First-principles data

Calculations on interstitial H near the interface of amorphous SiO2 on amorphous InGaZnO4 (3.5 Å into the amorphous InGaZnO4 from interface 1, bonded to 1 O at charge +1, bonded to 1 Ga at charge -1) with r2SCAN meta-GGA (remark: one site in one model; one charge is only metastable; its depth differs with its charge; the same calculation in HSE06 missed its lab check) yield an ε(+1/-1) − E_VBM, a-InGaZnO₄ of 2.71 eV.

Calculations on an O vacancy with 2 N in place of 2 O beside it near the interface of amorphous Al2O3 on amorphous InGaZnO4 (2.4 Å into the amorphous InGaZnO4 from interface 1) with HISS (remark: one site in one model; a metastable level in HSE06; the glass itself may hold the carrier; a nearby site is lower; a lower state of another sort isn't counted; the defect moves or rebonds away from this site; includes a wider rearrangement of the stack; the same calculation in HSE06 missed its lab check) yield an ε(+3/+2) − E_VBM, a-InGaZnO₄ of 3.20 eV.